Calculated properties

With PBE0@PBE, we obtain for Mg4GeSiO8 [P3m1] (+1.6% uniaxial strain along [0001]) a calculated smallest direct gap of 6.454 eV.